DFT results

- Sc₂Re₂BC₂ (space group P1): OFR2 density of electronic states g(E) within roughly 0.4 eV on either side of the Fermi level 0.398 states/eV per atom